Simulation summary

Crystal  Space group  Method  Mean bond length between the Tl site and its 4 nearest neighbours [angstrom]
Tl3Ga3SSe5  Cm, monoclinic  r2SCAN+D3(BJ)  2.720